Computed values

At the r2SCAN with semicore states level, an O atom (bonded to 1 In, 1 Ga and 3 Zn at 1.95 to 2.64 Å) in InGaZnO₄ in the amorphous state (pristine structure from quench run 6) (remark: such values missed their lab check; a learned potential made the glass) shows a NQCC C_Q for ¹⁷O of -2.76 MHz.

At the rev-vdW-DF2 level, the loss of one H atom from adsorbed CCH₂CH₂C to the Ru(0001) surface, leaving CCH₂CHC* and H* shows a C–H distance in the transition state, breaking bond of 1.64 Å, an imaginary frequency of the transition state (magnitude, rigid slab) of 836 1/cm, a total net Bader charge of the adsorbed species in the TS geometry of -0.92 e and a ZPE correction to Ea,fwd of -0.15 eV.

At the B2GP-PLYP-D3(BJ)//ωB97X-D3(BJ) level, the gas-phase dissociative ionization e⁻ + TaF5(OMe2) → TaF5⁺ + Me2O + 2 e⁻ (remark: not checked against measurements) shows a thermochemical threshold Eth(0 K) of 14.57 eV.

At the PBEsol level, strontium-doped HfO₂ in the polar Pca2_1 phase, Sr on 3.12% of cation sites with compensating V_O on 1.56% of O sites (fully relaxed Hf₃₁SrO₆₃ supercell, one special quasi-random structure) (remark: not checked against measurements) shows a bulk modulus (Voigt–Reuss–Hill average) of 209 GPa and a Hill average of the shear modulus, μH of 105 GPa.

According to ωB97M-V/SMD//B3LYP-D4, the first intermediate in the aqueous cleavage of the Si-N bond of Si(NH2)3-NHSiF3 (a cluster model of silicon nitride) by HF with H3O⁺ (3 further explicit waters, etchant at 1 mol/L, its parts already together, associative path; at this point: adduct) has a Wiberg bond order between the central Si and the leaving N of 0.75, an IAO partial charge of the central Si of 1.76 e, an IAO charge on the leaving N of -1.20 e and a WBI of the newly formed Si–O bond of 0.47.

At the BEEF-vdW on rev-vdW-DF2 geometries level, an ordered monolayer of the phosphonic acid C2H7O3P (R-PO(OH)2 → RPO3H* + ½ H2, R = ethyl) on pristine Mo(110) (molecules packed at 4.77 per nm², 1 to a cell) (remark: this kind of calculation missed its lab check; such changes were mostly too negative) shows a ΔΦ of -2.58 eV.

At the r2SCAN on PBEsol geometries level, oxygen atoms inserted at random interstitial positions in VSi₂ (vanadium disilicide) in P6₂22, #180 (defect-to-lattice-site ratio 3.2:100) (remark: the interstitials may not be on their most stable site) shows a Fermi-level DOS per atom of 0.52 states/(eV atom).

At the r2SCAN level, iridium on the hafnium site (Ir(Hf)) in m-hafnium oxide (μ_tot(q = -4) = 1 μB, μ_tot(q = -5) = 0 μB, q = -5 in a metastable atomic configuration) (remark: one charge is never the lowest (negative U); an unsure charge correction; such values missed their lab check) shows a Franck–Condon relaxation energy in charge state -4 after a vertical transition from charge state -5 of 1.27 eV, a HR factor, q = -4, starting at the q = -5 geometry of 53, an effective mode energy in charge state -4, one-dimensional -4/-5 configuration coordinate of 20 meV, a Franck–Condon relaxation energy in charge state -5 after a vertical transition from charge state -4 of 1.10 eV, a HR factor, q = -5, starting at the q = -4 geometry of 44 and an effective mode energy in charge state -5, one-dimensional -4/-5 configuration coordinate of 20 meV.

At the r2SCAN-D4//ωB97X-D3(BJ) level, the gas-phase reaction MoCl5 + SiF(OSiH3)3 → MoCl4F + SiCl(OSiH3)3 (second reactant: a molecular model of a fluoride; surface modeled: silica) (remark: not checked against measurements) shows a ΔHr(T = 298 K) of 34.0 kJ/mol.

At the RPBE//r2SCAN+rVV10 level, a full inhibitor layer of butylamine (bound by BuNH2 → C4H10N* + ½ H2) on pristine TiN(100) (1.78 nm² slab cell, inhibitor loading 5.6 molecules/nm²) (remark: r2SCAN+rVV10 missed its lab check on layers' densities and losses) shows a mean ΔE_rxn per molecule of 0.35 eV and a reaction energy for reinstating the most weakly bound molecule in the layer of 0.91 eV.

At the HSE06 level, a substitutional bromine dopant (Br(C)) in diamond (carbon) shows a FWHM at 300 K of the luminescence from hole capture by a centre of charge 0 of 0.53 eV.

At the detailed balance with unit sticking on rev-vdW-DF2 level, NO on Ir(111) (remark: this method missed its lab check on binding energies) shows a desorption rate constant at 200 °C, log10(k/s⁻¹) of -6.4, a desorption rate constant at 300 °C, log10(k/s⁻¹) of -2.4 and a desorption rate constant at 400 °C, log10(k/s⁻¹) of 0.4.

At the rev-vdW-DF2 level, a 4-atom Al cluster on 4H-SiC(0001), with one H on each top Si atom (unreacted with the surface) (remark: the same calculation in r2SCAN+rVV10 missed its lab check; a larger cell may hold a lower, longer shape) shows an energy of the heaped or upright form less the flat-lying form of 0.38 eV.

According to HSE06 on r2SCAN geometries, an In atom (with a share of the trapped electrons; neighbours O at 2.21, 2.27, 2.40 and 2.50 Å; nearest metal Zn at 2.63 Å; 2.54 Å from the defect) at interstitial H (charge -1; as a hydroxyl; nearest metals In at 2.5 Å, Zn at 2.7 Å, In at 2.7 Å, In at 2.8 Å and Zn at 3.1 Å) in a-In–Ga–Zn–O with cation ratio In:Ga:Zn = 3:1:1 (remark: such values missed their lab check, which had only other elements; a learned potential made the glass; it may ionize in a larger cell; metals trap two of the electrons, and in HSE06 such forms are almost never as stable as charge +1) has a ¹¹⁵In nuclear quadrupole coupling constant (C_Q) of -350 MHz and an electric field gradient asymmetry parameter of 0.51.

At the binary-encounter-Bethe (BEB) theory on Hartree-Fock orbitals with an ωB97M-V threshold level, gaseous YCl2I (name: dichloroiodoyttrium) (remark: not checked against measurements; Hartree-Fock's electronic state may differ from DFT's) shows a total electron impact ionisation cross-section at 70 eV of 15.1 Å², a total electron impact ionisation cross-section at 100 eV of 14.2 Å², a total electron impact ionisation cross-section at 200 eV of 10.7 Å², a total electron impact ionisation cross-section at 500 eV of 6.06 Å² and a total electron impact ionisation cross-section at 1000 eV of 3.62 Å².

At the r2SCAN on HSE06 geometries level, interstitial vanadium (V, which isn't a vacancy) in diamond cubic Si in Fd-3m (charge +1, spin 2, about D2d symmetry) (remark: the ground state is unsure) shows a summed spin population Σρ(Si) of 1.46 electrons and a summed spin population Σρ(V) of 2.54 electrons.

At the r2SCAN level, an In atom (neighbours O at 2.05, 2.05, 2.13, 2.30 and 2.61 Å; nearest metal Zn at 3.15 Å; 6.39 Å from the defect) at an O vacancy holding one H (charge 0; as H on metal; the missing O was bonded to 1 Ga and 2 Zn; nearest metals Ga at 1.8 Å, Zn at 2.1 Å, Zn at 2.7 Å, Zn at 2.8 Å and Zn at 3.7 Å) in a-In–Ga–Zn–O with cation ratio In:Ga:Zn = 1:1:2 (remark: a learned potential made the glass; it may ionize in a larger cell; this form is never the stable one in HSE06) shows a spin-up minus spin-down s-electron count in the atomic PAW sphere of 0.003 electrons, a l = 1 projected spin population in the atom's PAW augmentation sphere of 0.000 electrons and a d spin density integrated over the atom's PAW sphere of 0.001 electrons.

At the optB88-vdW//rev-vdW-DF2 level, SiHCl₂ on Co/Si-terminated CoSi₂(110) (remark: the same calculation in rev-vdW-DF2 missed its lab check) shows an E_f [HCl(g)/SiH₄(g)/H₂(g) reference] of -2.64 eV.

According to ωB97M-V with measured sublimation enthalpies and rev-vdW-DF2's formation energy of the solid, the reaction CoH(PF3)4(g) + SiH4(g) → CoSi(s) + 4 PF3(g) + 5/2 H2(g) (remark: this method missed its lab check) has a reaction enthalpy ΔH at T = 298 K of -0.56 eV.

According to RPBE on r2SCAN+rVV10 geometries, a single Na atom on free-standing graphene with an N-doped divacancy (4 rim C atoms replaced by N) (remark: the same calculation in r2SCAN+rVV10 missed its lab check) has a binding energy at the most stable site, relative to the free atom (positive = bound) of 2.88 eV, an ETS (through-sheet penetration, free atom = 0) of -1.77 eV, a ΔE at the most stable site, relative to an adatom on the defect-free sheet of -2.44 eV and an energy difference between the penetration transition state and an adatom on the pristine sheet, positive if the transition state is higher of -1.33 eV.

At the rev-vdW-DF2 level, the PdAl(100) surface in P2₁3, #198 (outer planes as cut: AlPd/AlPd/Pd/Al at depths of 0.0/1.0/2.4/2.5 Å) (remark: not checked against measurements) shows a surface formation energy of 1.58 J m-2.

According to B3LYP-D4/C-PCM, the intermediate in the aqueous cleavage of the Si-F bond of Si(SiH3)3-F (a cluster model of silicon after a halogen's etch) by NH3 (3 further explicit waters, etchant at 1 mol/L, associative path; at this point: adduct) has a Si–F distance to the leaving group of 1.858 Å, a new Si–N bond length of 2.099 Å and an angle between the newly bound group and the leaving group at the reaction center of 180 deg.

At the RPBE//rev-vdW-DF2 level, the decomposition of chemisorbed or physisorbed CHCHCH to surface-bound CHCHC and H on Hf/N-terminated HfN(100) (remark: the program warned about an electronic state; a much lower path may exist) shows an Ea from the adsorbed reactant of 1.80 eV.

At the r2SCAN level, phosphorus at the coincidence-lattice interface of molybdenum (110) with the oxygen-terminated (0001) face of α-quartz SiO₂ (areal solute density 1/1.19 nm⁻², commensurate 17:6 surface cells, θ = 4.7°, ε(SiO₂) = -0.9%, -4.3%) (remark: this method missed its lab check; an idealized interface, with no sites tried inside the SiO2; the partner has distorted; the conductor would break within itself first; the fracture surfaces are metastable; the bare oxygen-rich face may have a lower form) shows a solute-induced change in the work of separation per solute atom in the Rice-Wang model, solute on the Mo side after fracture (negative = embrittling) of -2.01 eV and a W_sep(segregated) − W_sep(clean), solute on the Mo free surface of -0.27 J m-2.

At the optB88-vdW//r2SCAN+rVV10 level, the reaction O-H* + Hf(MeCp)2Me(OMe) → O-Hf(MeCp)2(OMe)* + CH4 (Hf(MeCp)2Me(OMe) = methoxo(methyl)bis(methylcyclopentadienyl)hafnium) at a full inhibitor layer of acetic acid (bound by AcOH + OH* → C2H3O2* + H2O; 3.4 per nm²) on amorphous SiO2 with 4.1 OH per nm² (1.45 nm² cell) (remark: not checked against measurements; one patch of a glass that a learned potential made; the slab has a lower form) shows a saddle-point energy relative to the isolated reactants of 0.60 eV, an activation energy from the adsorbed state of 1.73 eV and a shift of the transition-state energy by the inhibitor, inhibited less uninhibited surface, each at its best site of 1.66 eV.

According to rev-vdW-DF2, CH₂CCH* → CH₂C* + CH* on Al-terminated θ-CuAl₂(001) (remark: this method missed its lab check) has an Ea from the adsorbed reactant of 1.81 eV.

According to r2SCAN, a single H atom inserted into amorphous Ta₅₀N₃₂O₁₈ (one structural model, energetically preferred site, distances to Ta: 1.93, 2.01, 2.07 Å) (remark: a learned potential made the glass) has a Bader charge on H of -0.53 e, an approximate V̄_H per atom of 0.9 Å3 and a maximum host-atom displacement (Ta atom) of 0.15 Å.

At the HSE06 on r2SCAN geometries level, an O atom (bonded to 3 In; to 4 In without the defect; 3.75 Å from the defect) at interstitial H (charge +1; as a hydroxyl; nearest metals Zn at 2.6 Å, In at 2.7 Å, Zn at 2.8 Å, In at 2.9 Å and In at 3.2 Å) in a-InZnO (In:Zn = 5:1) (remark: such values missed their lab check; a learned potential made the glass) shows a NQCC C_Q for ¹⁷O of 4.45 MHz.

According to r2SCAN on r2SCAN+rVV10 geometries, the reaction B-O + H2 → B-H + H-O of one molecule with one B-O bond in borophosphosilicate glass with three B and two P to 14 Si (modelled as Si28B6P4O75) (at one 1.37 Å bond picked as typical, with the attacked B bonded to 3 O, and the leaving O to 1 B and 1 Si at an angle of 138° to the bond) (remark: barely checked against measurements; the glass is a bond-switching model; probably about 0.2 eV too low, to judge by coupled cluster on molecules) has an E(TS) − E(free molecule) − E(empty glass) of 2.26 eV and an activation energy relative to the molecule's lowest-energy state next to the bond of 2.27 eV.

According to r2SCAN, an O atom (bonded to 1 In, 1 Ga and 2 Zn; 3.25 Å from the defect) at an O vacancy (charge 0; the missing O was bonded to 4 Zn; nearest metals Zn at 1.5 Å, Zn at 1.8 Å, Zn at 1.9 Å, Zn at 2.8 Å and Zn at 3.3 Å) in a-In–Ga–Zn–O with cation ratio In:Ga:Zn = 1:1:4 (remark: such values missed their lab check; a learned potential made the glass) has a NQCC C_Q for ¹⁷O of -2.81 MHz and an electric field gradient asymmetry parameter of 0.45.

At the PBE0-D3(BJ) level, the gas-phase reaction BiCl2(NHMe) → BiCl2 + NHMe shows an initial-state Bi-N bond length for the ligand that is lost of 2.098 Å, a total Wiberg-Mayer bond index to the leaving ligand of 0.92, a relaxed force constant of the bond that breaks of 239 N/m, a sum of Bader atomic charges over the leaving ligand in the reactant of -0.42 e and an electronic dissociation energy to frozen fragments of 236 kJ/mol.

According to CCSD(T)//ωB97X-D3(BJ), the AuCl⁻ + NH₃⁺ ion-pair channel of gas-phase AuCl(NH₃) under electron impact (remark: not checked against measurements) has a thermochemical threshold Eth(0 K) of 9.99 eV.